Relaxed structures from a DFT study of these cases:
- H2 adsorbed on amorphous Ta2O5 with 4.7 OH per nm², carrying the product of O-H* + RuCpEt(CO)2 → O-Ru(C5H5)(CO)2* + C2H6
- the reaction Ru(C5H5)(CO)2* + H2 → RuH(C5H5)(CO)2* + H* (with that H on an atom that held the fragment, and then RuC7H6O2 leaves to the gas) on amorphous Ta2O5 with 4.7 OH per nm², carrying the product of O-H* + RuCpEt(CO)2 → O-Ru(C5H5)(CO)2* + C2H6
- the reaction Ru(C5H5)(CO)2* + H2 → RuH(CO)2* + CpH on amorphous Ta2O5 with 4.7 OH per nm², carrying the product of O-H* + RuCpEt(CO)2 → O-Ru(C5H5)(CO)2* + C2H6

They can include metastable forms and reference structures, such as a clean host or a free molecule. Learned potentials proposed many of the starting structures, and made any amorphous part.

A slab (H12O66Ta24), relaxed in r2SCAN+rVV10 with the first 49 atoms held:
102
Lattice="11.1278 0 0 -0.443 11.4116 0 0 0 30" pbc="T T F"
H 3.724 9.519 6
H 2.882 7.387 6.176
O 2.842 9.295 6.318
O 2.924 6.495 6.567
H 0.595 9.244 6.573
H 1.854 0.684 7.546
O 0.745 9.534 7.479
H 6.773 5.905 7.679
O 9.882 7.999 7.74
O 7.698 6.181 7.752
O 4.599 10.292 7.785
O 2.536 0.328 8.125
O 4.84 5.154 8.054
Ta 2.679 9.712 8.248
Ta 3.183 6.081 8.387
O 7.596 0.341 8.471
O 9.711 10.951 8.577
H 5.228 4.592 8.747
O 1.61 5.16 8.701
O 10.525 2.332 8.774
O 10.202 5.142 8.752
Ta 9.133 6.652 8.841
O 3.209 7.957 8.753
Ta 5.841 0.005 9.033
O 1.934 2.64 8.963
Ta 10.502 9.309 9.037
O 4.866 1.625 9.154
Ta 9.224 1.087 9.33
Ta 0.372 3.85 9.551
O 7.918 2.576 9.663
O 1.227 9.526 9.707
Ta 3.028 1.444 9.814
O 8.508 8.423 9.819
O 3.427 10.754 9.916
O -0.254 7.551 10.129
O 3.652 5.792 10.381
O 8.093 5.994 10.474
O 5.946 4.169 10.618
O 5.814 10.594 10.649
Ta 7.89 4.029 10.814
O 9.86 3.814 10.904
O 9.649 0.663 11.041
O 5.704 8.032 10.97
O 10.435 9.963 11.014
O 1.763 1.004 11.234
O 3.557 2.826 11.165
O 1.224 3.877 11.188
Ta 7.494 7.897 11.373
O 2.809 8.551 11.393
Ta 0.811 8.427 11.545
Ta 4.328 4.612 11.551
Ta 4.378 9.512 11.612
Ta -0.207 11.404 12.217
O 1.215 6.758 12.401
O 7.701 9.409 12.467
O 3.764 11.204 12.513
O -0.041 2.03 12.561
O 8.009 3.507 12.584
Ta 1.953 2.716 12.717
O 10.201 8.1 12.715
O 0.993 9.983 12.724
O 2.92 4.595 12.95
O 5.372 5.518 12.887
Ta 10.042 3.594 12.973
O 9.953 5.432 12.997
O 7.694 6.827 13.002
O 4.824 8.997 13.341
O 3.571 2.281 13.682
O 9.698 11.111 13.692
O 1.625 0.871 13.77
O 0.791 3.925 13.84
Ta 1.749 5.84 14.013
Ta 3.472 0.37 14.082
Ta 9.652 7.023 14.084
O 3.069 7.156 14.208
Ta 8.193 10.159 14.161
Ta 6.485 5.958 14.327
O 6.7 11.305 14.254
O 9.394 3.174 14.747
O 0.15 6.665 14.915
O 8.653 8.491 14.971
O 2.898 10.064 15.012
Ta 3.996 8.53 15.144
O 8.328 5.692 15.168
O 6.291 4.29 15.26
O 5.662 7.248 15.276
O 4.821 0.785 15.468
O 2.349 5.275 15.811
Ta 8.021 3.772 15.873
Ta 6.524 0.349 16.078
O 5.422 9.687 16.126
O 7.996 10.759 16.177
O 7.363 2.039 16.269
H 1.909 4.572 16.294
H 6.101 9.092 16.465
H 2.988 6.872 16.76
O 3.337 7.784 16.762
H 8.413 10.339 16.933
O 8.607 4.239 17.603
H 8.811 5.119 17.929
O 6.33 0.137 17.971
H 5.464 10.819 18.426
